BBaF3O (P2_1/c), chlorine-for-fluorine substitution (ClF) (site 1 of 3), sublattice concentration 1/24 | HSE06 | calculated max. energy gap near E_F 8.398 eV | calculated energy gap between occupied and unoccupied states 8.398 eV
ordered In0.75Al0.25Sb (R3m), silicon-for-antimony substitution (SiSb) (site 4 of 4), sublattice concentration 1/16 | HSE06 | calculated max. energy gap near E_F 0.682 eV | calculated energy gap between occupied and unoccupied states 0.000 eV
BeSe2Zn (P-4m2), neutral zinc vacancy (VZn), 32 atoms per supercell | HSE06 (remark: doubtful: a hybrid seldom loses a moment, so this one has probably kept a false state from its start) | calculated max. energy gap near E_F 3.236 eV | calculated energy gap between occupied and unoccupied states 0.000 eV | total spin magnetic moment of the cell 0.000 Bohr magnetons | maximum site-projected spin moment 0.000 Bohr magnetons
BaMnO6W (P312), neutral helium at an interstitial site (He_{i}), 27 atoms per supercell | r2SCAN+rVV10 | calculated max. energy gap near E_F 2.307 eV | calculated energy gap between occupied and unoccupied states 2.307 eV
CN4Si2 (Pc) | HSE06 | calculated max. energy gap near E_F 5.785 eV | calculated energy gap between occupied and unoccupied states 5.785 eV
Al2PAs (P3m1) | TM | calculated max. energy gap near E_F 1.711 eV | calculated energy gap between occupied and unoccupied states 1.711 eV
rhombohedral molybdenum disulfide, arsenic-for-molybdenum substitution (AsMo), sublattice concentration 1/16 | MS1 | calculated max. energy gap near E_F 0.519 eV | calculated energy gap between occupied and unoccupied states 0.000 eV
Al4As4GaN (Cm), selenium-for-arsenic substitution (SeAs) (site 1 of 4), sublattice concentration 1/20 | HLE16 | calculated max. energy gap near E_F 0.948 eV | calculated energy gap between occupied and unoccupied states 0.000 eV